Calculated properties

1. BaRuPoO6 (P312): r²SCAN volume per atom 16.4 Å3/atom